First-principles data

| Compound | Method | Remark | Result |
|---|---|---|---|
| fcc Al(111) on hexagonal ZnS(0001)A [4H polytype] | r2SCAN+rVV10 | this method failed a lab check: work of separation | work of separation per unit area 1.04 J m⁻² |
| Ag(111) on ZrC(110) (rock salt structure) | r2SCAN+rVV10 | - | equilibrium interface separation deq 2.31 angstrom |
| cubic CdS(100) on orthorhombic BaTiO3(100), coincidence cell 3 | r2SCAN+rVV10 | - | work of separation per unit area 1.07 J m⁻²; shortest interatomic distance across the interface 2.31 angstrom; interfacial dipole energy -0.0557 eV |
| cubic BeSe(110) on 1:2 ordered perovskite Ba3MgNb2O9(11-20) | r2SCAN+rVV10 | - | work of separation per unit area 0.838 J m⁻²; shortest interatomic distance across the interface 1.51 angstrom; interfacial dipole energy 1.34 eV |
| trigonal SrMg2Bi2(0001)/orthorhombic Cs2S3(110) | r2SCAN+rVV10 with HSE06 band edges | - | valence band offset (SrMg2Bi2 relative to Cs2S3) 1.48 eV; conduction band offset (SrMg2Bi2 relative to Cs2S3) -0.375 eV |
| MAX-phase Zr2InN(10-10) contact to tetragonal Ba2OTe(001) | r2SCAN+rVV10 with HSE06 band edges | this method failed a lab check: a barrier's change between two metals on one substrate | n-SBH -0.00439 eV; p-SBH 2.42 eV |
| Mo3Nb deposited on a-SiO2 | r2SCAN with HSE06 band edges | a learned potential made the glass; doubtful | p-SBH 5.16 eV |
| fcc Rh(111) on rhombohedral KNdTe2(0001) | r2SCAN+rVV10 | this method failed a lab check: work of separation | work of separation per unit area 0.441 J m⁻² |
| cubic BAs(110) on cubic ZnS(110) | r2SCAN+rVV10 | - | work of separation per unit area 0.655 J m⁻²; shortest interatomic distance across the interface 1.95 angstrom; interfacial dipole energy 0.357 eV |
| R-3m Bi(01-12) on Cm AlGa3N4(010) [wurtzite (11-20)] | r2SCAN+rVV10 | this method failed a lab check: work of separation | work of separation per unit area 0.562 J m⁻² |
| F-43m CdS(110) on Ia-3 Ho2O3(110) | r2SCAN+rVV10 with HSE06 band edges | 4f levels left out | valence band offset (CdS relative to Ho2O3) 0.866 eV; conduction band offset (CdS relative to Ho2O3) -2.56 eV |
| cubic CaSe(100) on cubic GeTe(100) | r2SCAN+rVV10 | - | work of separation per unit area 0.669 J m⁻²; shortest interatomic distance across the interface 3.03 angstrom; interfacial dipole energy -0.858 eV |
| Fm-3m TaC(100) on P2/c ScNbO4(010) | r2SCAN+rVV10 | this method failed a lab check: work of separation | work of separation per unit area 1.19 J m⁻² |
| MoSeTe on PdS2 | HSE06 with r2SCAN's spin-orbit shift | - | calculated energy gap of PdS2 2.21 eV; calculated energy gap of MoSeTe 1.59 eV |
| wurtzite-derived Mg2PN3(100)/orthorhombic BaSiO3(001) | r2SCAN+rVV10 with HSE06 band edges | - | valence band offset (Mg2PN3 relative to BaSiO3) 2.37 eV; conduction band offset (Mg2PN3 relative to BaSiO3) 1.06 eV |
| cubic ScPdSb(100) on cubic BaSnO3(100) | r2SCAN+rVV10 | - | work of separation per unit area 2.10 J m⁻²; shortest interatomic distance across the interface 1.97 angstrom; interfacial dipole energy 0.168 eV |
| trigonal ZrTe2(0001) on orthorhombic TlF(001) | r2SCAN+rVV10 | - | shortest interatomic distance across the interface 3.49 angstrom; interfacial dipole energy -0.0706 eV |
| MgCl2/SbI3 heterobilayer | r2SCAN+rVV10 with HSE06 band edges | this method failed a lab check: barrier for holes | valence band offset (SbI3 relative to MgCl2) 2.76 eV |
| tetragonal TiAl(001) on cubic CrN(100) | r2SCAN+rVV10 | this method failed a lab check: work of separation | work of separation per unit area 3.76 J m⁻² |
| In0.1875Ga0.8125Sb/In0.25Al0.75As0.5Sb0.5, strained to InAs0.875Sb0.125 (001) | HSE06+SOC | - | conduction band offset (In0.25Al0.75As0.5Sb0.5 relative to In0.1875Ga0.8125Sb) 0.344 eV; valence band offset (In0.1875Ga0.8125Sb relative to In0.25Al0.75As0.5Sb0.5) 0.580 eV; calculated energy gap of In0.1875Ga0.8125Sb 0.404 eV; calculated energy gap of In0.25Al0.75As0.5Sb0.5 1.33 eV |
| P21/m Ta2Se3(10-1) on P-6m2 MoP(10-10) | r2SCAN+rVV10 | - | work of separation per unit area 0.577 J m⁻²; shortest interatomic distance across the interface 2.51 angstrom; contact potential difference -0.857 eV |
| rhombohedral CaCN2(01-12) on cubic Si(110), coincidence cell 3 | r2SCAN+rVV10 | - | work of separation per unit area 0.830 J m⁻²; shortest interatomic distance across the interface 1.89 angstrom; interfacial dipole energy -3.32 eV |
| monoclinic Ba3P14(010) on cubic RbHgF3(100) | r2SCAN+rVV10 | - | work of separation per unit area 1.22 J m⁻²; shortest interatomic distance across the interface 2.33 angstrom; interfacial dipole energy 0.521 eV |
| I4/mcm Mo2B(001) on P4/nmm SnO(001) | r2SCAN+rVV10 | this method failed a lab check: work of separation | work of separation per unit area 1.64 J m⁻² |
| monoclinic Ni3Sn4(001) on cubic GeTe(100) | r2SCAN+rVV10 | this method failed a lab check: work of separation | work of separation per unit area 1.04 J m⁻² |
| P-3m1 MgBr2(0001) on Fm-3m K2Pt(111) | r2SCAN+rVV10 | - | work of separation per unit area 0.162 J m⁻²; shortest interatomic distance across the interface 3.30 angstrom; interfacial dipole energy 0.217 eV |
| 4H-SiC/a-Zr0.7P0.3O2.15 interface | r2SCAN | a learned potential made the glass | insulator mass density ρ 4.00 g/cm³; ε_inf (insulator) 3.43 |
| orthorhombic MgB7(011)/monoclinic TaON(100) | r2SCAN+rVV10 with HSE06 band edges | - | valence band offset (MgB7 relative to TaON) 1.83 eV; conduction band offset (MgB7 relative to TaON) 0.905 eV |
| SrFI/PtTeS heterobilayer | r2SCAN+rVV10 with HSE06 band edges | - | conduction band offset (SrFI relative to PtTeS) 3.42 eV |
| cubic PbS(110)/cubic Cs2PbCl6(110) | r2SCAN+rVV10 with HSE06 band edges | - | valence band offset (PbS relative to Cs2PbCl6) 2.40 eV; conduction band offset (PbS relative to Cs2PbCl6) 0.417 eV |
| Pmn21 Cu2CdSiS4(010) on P-1 Te3SeO8(001) | r2SCAN+rVV10 with HSE06 band edges | - | valence band offset (Cu2CdSiS4 relative to Te3SeO8) 1.70 eV; conduction band offset (Cu2CdSiS4 relative to Te3SeO8) 0.140 eV |
| orthorhombic LaAsTe(101) on rock-salt MgO(100) | r2SCAN+rVV10 | - | work of separation per unit area 0.443 J m⁻²; shortest interatomic distance across the interface 2.50 angstrom; interfacial dipole energy 1.01 eV |